First-principles data

## NiAs-type palladium monotelluride (202̄1) surface
r²SCAN results
work function: 4.9 eV

## Zr₅CSb₃ (0001) surface (space group P6₃/mcm)
r²SCAN results
surface energy: 1.3 J/m2

## Rb₄HgSe₃ (space group Cc)
DD-r²SCANH with spin-orbit coupling results
theoretical band gap: 3.3 eV

## L12 FeNi₃
r²SCAN results
shear modulus: 106 GPa
Young's modulus: 272 GPa

## BaSb₂P (space group C2/m)
r²SCAN+rVV10 results
elongation of the equilibrium shape: 1.11
flatness of the equilibrium shape: 1.055
share of the equilibrium shape on its main form of face: 38 %
mean surface energy of the equilibrium shape: 0.50 J/m²
formation energy of a 5 nm particle: -0.513 eV per atom
sphericity of the equilibrium shape: 0.92

## TiNb₂C₂ (space group R3̄m)
r²SCAN results
density: 6.83 g/cm³
energy above competing phases: -14 meV/atom
cohesive energy: 7.32 eV/atom
states at Fermi level: 0.23 per eV per atom

## rock-salt magnesium selenide (space group Fm3̄m), neutral Mg vacancy defect (VMg)
r²SCAN results
change of the net moment by a vacancy: 0.00 μB

## Zr₃TiN₄ (space group Pm3̄m), neutral N vacancy defect (VN)
r²SCAN results
change of the net moment by a vacancy: 0.00 μB

## Mg₂CdTe₃ (space group Cc)
r²SCAN+rVV10 results
binding energy of a hydrogen-like donor: 39.2 meV
orbital radius of a hydrogen-like donor: 22.6 Å
static permittivity that screens a point charge: 8.1

## Cu2PS4 (space group I-4), (100) surface
r²SCAN results
work function: 5.4 eV

## Mg26BeSe27 (space group Fm-3m)
B3LYP results
volume: 21 Å³/atom

## Zr3NbC4 (space group R-3m), interstitial Cl
r²SCAN results
remark: with one C atom pushed out of its site, with the framework broken
binding energy of one added Cl atom: -3.30 eV

## Mg₂InSbN₄ (space group Pc)
r²SCAN results
theoretical band gap: 1.6 eV

## RuAl₄ (001) surface (space group P4̄2₁c)
r²SCAN results
surface energy: 1.6 J/m2

## alpha-Pb3V2O8 (space group C2), (001) surface
r²SCAN results
surface energy: 0.2 J/m2

## NiGa₇Si₈O₂₈ (space group P1)
PBE0 results
density: 4.17 g/cm³
energy above competing phases: 72 meV/atom